First-principles data

formula	space group	theory	calculated VBM–CBM gap [eV]	measured
LiBiO₃ (lithium bismuthate)	R3̄c	PBE	0.8	LiBiO3 (Pccn): band gap 1.63 eV